formula, case, functional, remark, "adsorption energy E_ads prior to reaction, with negative values for exothermic adsorption [eV]", "reaction energy with products still adsorbed, relative to the separated reactants [eV]", "net reaction energy including product desorption, relative to the separated reactants, for the lowest-energy surface form found [eV]"
InF3(01-12) surface, "ligand transfer F* + Ga(NMe2)3 → NMe2* + GaF(NMe2)2, which hands NMe2 to a top In atom (originally bonded to 6 F), 1.17 nm² surface cell", rev-vdW-DF2//r²SCAN+rVV10, not checked against measurements, -2.76, -2.00, -0.51